| Formula | Theory | Remark | Result |
|---|---|---|---|
| C2 adsorbed on Si-terminated C54-TiSi2(111) | rev-vdW-DF2 | - | minimum adsorbate–surface C–Si distance 1.92 angstrom; minimum adsorbate–surface C–Ti distance 2.14 angstrom; length of the C–C bond in the adsorbed state 1.42 angstrom |
| SiClN(C(CH3)(NCH(CH3)2))(CH(CH3)2) adsorbed on the mixed Ni/Si termination of NiSi(111) | rev-vdW-DF2 | the surface itself rearranges | minimum adsorbate–surface C–Si distance 2.02 angstrom; minimum adsorbate–surface N–Si distance 1.74 angstrom; d_min(Si_ads-Si_surf) 2.39 angstrom; minimum adsorbate–surface Si–Ni distance 2.40 angstrom; length of the C–C bond in the adsorbed state 1.53 angstrom; length of the longest C-N bond within the adsorbed species 1.49 angstrom |
| CH2CHCH adsorbed on Si-terminated hexagonal MoSi2(10-11) | rev-vdW-DF2 | - | minimum adsorbate–surface C–Si distance 1.88 angstrom; minimum adsorbate–surface C–Mo distance 2.59 angstrom; length of the longest C-H bond within the adsorbed species 1.11 angstrom; longest C–C bond in the adsorbed species 1.49 angstrom |
| CNH2 adsorbed on Si-terminated PtSi(011) (axes b < a < c) | rev-vdW-DF2 | the surface itself rearranges | minimum adsorbate–surface C–Si distance 1.89 angstrom; adsorbate C–N bond length 1.33 angstrom; adsorbate N–H bond length 1.02 angstrom |
| CH3CCHCCH2 adsorbed on Si-terminated NiSi2(111) | rev-vdW-DF2 | - | minimum adsorbate–surface C–Si distance 1.88 angstrom; minimum adsorbate–surface C–Ni distance 2.09 angstrom; longest C–C bond in the adsorbed species 1.53 angstrom |
| CH3CCHCCH2 on the Co/Si-terminated (100) surface of CoSi | rev-vdW-DF2 | - | minimum adsorbate–surface C–Si distance 1.89 angstrom; minimum adsorbate–surface C–Co distance 2.01 angstrom; adsorbate C–H bond length 1.15 angstrom; longest C–C bond in the adsorbed species 1.52 angstrom |